First-principles data

wet-etch step in which HF in water breaks the Ge-Si bond of the SiGe cluster model GeF₃-SiH₃, 1 M etchant, 3 more waters treated explicitly, associative channel
functional: B3LYP-D4/C-PCM
remark: this method missed its lab check; ωB97M-V's barriers for Ge and SiGe are far above those from measured etch rates
Gibbs energy rise at 25 °C (between the two points that set ωB97M-V's barrier): 203.0 kJ/mol

rhombohedral Bi₂Te₃, C_Bi, Δμ_i = 0 for all elements, relative to the elemental phases
functional: r2SCAN+rVV10 with HSE06 band edges
remark: not checked against measurements
formation energy with Fermi level in mid gap: 4.80 eV
most stable charge with Fermi level in mid gap: 0.00 e

melt-quenched amorphous InGaZnO₄ (quench rate 3 K/ps), O atom (bonded to 3 In and 1 Ga at 1.81 to 2.49 Å), defect-free, melt-quenched sample 1
functional: HSE06 on r2SCAN geometries
remark: such values missed their lab check; a learned potential made the glass; the sign means little, as η is near 1
quadrupole coupling C_Q of ¹⁷O: 3.21 MHz

OH/H-terminated Si(100)-(2×1) (one of each per dimer, all OH on the same side of the dimer row), Zr atom (in C11H24N3Zr; bonded to 3 N and 5 C, and to O of the surface) of reacted ZrCp(NMe2)3 (turned into C11H24N3Zr (with H from the slab, on O)), adsorbed at a surface density of 0.85 × 10¹⁴ per cm²
functional: r2SCAN ΔSCF on r2SCAN+rVV10 geometries
remark: its lab check passed, but had no case like this; its calibration, in a metal, may not carry over; other products may be lower; less sure, as electrons probably drifted into a level that the hole pulls down; less sure for a transition metal in a compound
core-level Zr 3d5/2 binding energy (from the vacuum level of the adsorbate-free surface, calibrated to one measured line): 185.42 eV